* MoPt2 [Immm], (001) face, 12.4 Å thick: r²SCAN+rVV10 work function Φ 5.6 eV
* B2AsSb [R3m], (11-20) face, 5.3 Å thick: HSE06 work function Φ 5.6 eV
* Cu2WP2Cl2 [Fmm2], 2D form, 2L: r²SCAN+D3(BJ) (remark: doubtful) work function Φ 3.7 eV
* NbSSe [R3m], sheet, 4 layers: rev-vdW-DF2 (remark: doubtful) work function Φ 5.9 eV
* L11 NiCu, (10-10) face, 6.4 Å thick: GGA-PBEsol work function Φ 4.9 eV
* Zr2IrAuSn2 [R3m], (11-20) surface, 9.0 Å film: LDA work function Φ 4.4 eV
* LaTe, thin film exposing the (001) face, ≈10 Å thick, La → Y substitution at the outermost La sites: GGA-PBE work function Φ 3.1 eV
* Zr2Ti2CrN5 [Immm], (010) face, 8.7 Å thick: r²SCAN work function Φ 2.7 eV
* D019 WIr3 [P63/mmc], (0001) surface, 4.4 Å film: rev-vdW-DF2 work function Φ 5.5 eV
* MoTe2, Re substitutional on Mo (Re_Mo) in a sheet, Re doping level: 25%: MS2 work function Φ 4.2 eV
* CuAl5 [P2/m], (001) surface, 20.0 Å film: GGA-PBE work function Φ 4.0 eV
* TiSSe [P6_3mc], 2D form, 2L: optB88-vdW (remark: doubtful) work function Φ 5.6 eV
* NbSi2, thin film exposing the (0001) face, thickness: approx. 9 Å: GGA-PBE work function Φ 4.0 eV
* YBr [P-3m1], 2D form, 3L: r²SCAN+D3(BJ) work function Φ 4.5 eV
* Ti2CrN3 [Immm], (001) face, 17.5 Å thick: GGA-PBEsol work function Φ 3.4 eV
* ZrWGe2Si2 [Amm2], (010) face, 9.5 Å thick: PW91 work function Φ 3.9 eV
* B11 TiCu, (101) face, 8.3 Å thick: GGA-PBE work function Φ 4.3 eV
* WMo2Ni2 [C2/m], (100) face, 11.9 Å thick: GGA-PBE work function Φ 4.2 eV
* NiGe [R-3m], (11-20) face, 8.4 Å thick: LDA work function Φ 4.6 eV
* ZrP2 [Pnma], (010) face, 5.2 Å thick: GGA-PBEsol work function Φ 4.2 eV
* Co2GeSi [P21], (100) surface, 9.1 Å film: GGA-PBE work function Φ 4.5 eV
* NdLaTe6 [Amm2], 2D form, 1L: PBE+D3(BJ) (remark: doubtful) work function Φ 4.9 eV
* TiMoCo2Si2 [Pmn2_1], (100) face, 7.2 Å thick: GGA-PBE work function Φ 4.5 eV
* Heusler VMn2Al, (110) face, 4.1 Å thick: LDA (remark: doubtful) work function Φ 4.5 eV